GaAlPSb (space group Pmm2), -1.2% uniaxial strain along [010]
functional: GGA-PBEsol
longest distance from Sb to its first shell of neighbours: 2.610 Å
mean transverse strain: 0.299 %